Simulation summary

r²SCAN+U run on titanium oxide (Ti6O11) (P-1) finished: CBM effective mass = 3.00 m_e
r²SCAN+rVV10 run on KYPaS4 (Imma) finished: CBM effective mass = 1.90 m_e
r²SCAN+rVV10 run on K2CaZnAs2 (Ibam) finished: CBM effective mass = 0.22 m_e
r²SCAN+rVV10 run on potassium calcium bromide (KCaBr3) (Cmcm) finished: CBM effective mass = 0.80 m_e
r²SCAN+rVV10 run on Na2Ba3PaS6 (C2/m) finished: CBM effective mass = 0.75 m_e
r²SCAN+U run on Rb2Mn(SeO4)2·6H2O (P21/c) finished: CBM effective mass = 0.61 m_e
r²SCAN+U run on NaCo2(SeO4)2(OH)·H2O (Cm) finished: CBM effective mass = 0.56 m_e
r²SCAN+rVV10 run on RaSeF (C2/m) finished: CBM effective mass = 1.30 m_e